Computed values

- 2H-WSe₂, Ta substituting for W neighboring a missing Se atom (Ta_W–V_Se), 2H polytype, at the measured lattice, charge -1, atom: Se with 2 W at 2.50 Å and 1 Ta at 2.54 Å, 2.5 Å from the defect: DFT-r2SCAN ground-state partial charge on selenium from Bader analysis -0.62 e, Δq_Bader(Se) relative to the pristine bulk -0.08 e
- adsorbate-free Pt(111), O atom (bonded to H and C, and to Pt of the surface) of intact adsorbed EtOH, coverage 0.94 per nm²: RPBE ΔSCF on r2SCAN+rVV10 geometries (remark: not checked against measurements) core-level O 1s binding-energy shift (relative to O bonded to H and C in gaseous EtOH, after adding the adsorbate-free surface's work function) -0.94 eV
- fivefold-coordinated site on ScF₃(100), ligand transfer F* + BCl3 → Cl* + BFCl2, which hands Cl to a top Sc atom (originally bonded to 5 F; already with 2 Cl in place of as many F), 1.62 nm² cell: r2SCAN+rVV10 (remark: this method missed its lab check on barriers; a higher saddle may lie on the way; other bonds change too; the saddle covers only a later part of the step) forward activation barrier starting from the adsorbed reactant 0.25 eV, saddle-point energy relative to the separated reactants -1.06 eV, highest overall barrier between any state and a later state, with the desorption step counted 1.32 eV
- intergranular diffusion of O along the Σ9 (114)[1-10] symmetric tilt boundary in bcc W: DFT-PBEsol (remark: the same calculation in r2SCAN missed its lab check) E_m of interstitial O along [1-10] 0.99 eV, E_m of interstitial O along [22-1] 3.10 eV
- Ti(CH3)Cl3 adsorbed on Al-terminated γ-TiAl(110) precovered with 3.7 CH3CH(CH2)CH3 per nm², 1.37 nm² cell: rev-vdW-DF2 (remark: the layer rearranges into a higher form than its reference, and a lower one may exist; may include a further rebuilding of the surface) r_max(Ti–Cl), adsorbate-internal bonds 2.44 Å
- zinc blende GaN co-doped with 16.7% Sr and 16.7% Ge on the cation sites, stress-free, one quasi-random Ga32Sr8Ge8N48 cell: DFT-r2SCAN (remark: not checked against measurements) a 4.660 Å
- otherwise hydrogen-terminated Si(110) surface, band of the Si-H stretch of SiH bonded to three Si (mixed with the antisymmetric Ge-H stretch of GeH3 bonded to Ge; 2 modes per cell) at the reacting site after the step Ge2H6(g) → GeH3* + GeH3* (at two bonded surface atoms (bare Ge and bare Ge)), 1.3 nm² cell: rev-vdW-DF2 (remark: the product may have lower forms) average length of the stretching bonds 1.504 Å
- wurtzite GaN (space group P63mc), Zn on Ga's site next to interstitial H, in its lowest form at each charge: DD-r2SCAN (remark: not checked against measurements) minimum principal component of the elastic dipole tensor for q = 0 (positive = expansive) 7.5 eV, intermediate principal elastic dipole component, charge 0 (sign convention: positive = expansive) 7.5 eV, largest eigenvalue of the defect force-dipole tensor at charge 0 (positive when the defect expands the lattice) 11.5 eV
- NbN (space group P-6m2, No. 187), Os interstitial (Osᵢ): RPBE on r2SCAN geometries (remark: not checked against measurements) dissolution energy of Os, referenced to bulk Os 11.26 eV
- polar orthorhombic HfO₂ (space group Pca2₁, No. 29), Si substituting for Hf neighboring Si substituting for Hf (Si_Hf–Si_Hf), charge -1, spin 1/2, about C1 symmetry, nucleus: O with 3 Hf at 2.05 to 2.19 Å, 2.74 Å from the atom with the most spin: PBEsol on HSE06 geometries (remark: this charge is never the stable one; the electron may be partly the host's own) isotropic hyperfine parameter a for ¹⁷O -18.0 MHz, A_dip(¹⁷O) (A∥ = A_iso + 2A_dip) -2.99 MHz, e²qQ/h for ¹⁷O 1.57 MHz, spin-up minus spin-down electron count in the atom's Voronoi cell 0.033 electrons
- bixbyite Y₂O₃, Ca substituting for Y neighboring Ge substituting for Y (Ca_Y–Ge_Y), charge 0, on the Y site with 6 O at 2.25 to 2.33 Å, atom: O with 1 Ge at 1.80 Å, 2 Y at 2.48 Å and 1 Ca at 2.62 Å, 1.8 Å from the defect: PBEsol ΔSCF on r2SCAN geometries (remark: such values missed their lab check) ΔBE(O 1s) vs. defect-free bulk 0.76 eV
- gas-phase protolysis Pt(CH3)3Cp + CH3CH2OH → Pt(CH3CH2O)(CH3)2Cp + CH4: PW6B95-D3(BJ)//ωB97X-D3(BJ) (remark: the same calculation in ωB97M-V missed its lab check on activation energies) ΔH‡(298 K) relative to separated reactants on the singlet surface 183.3 kJ/mol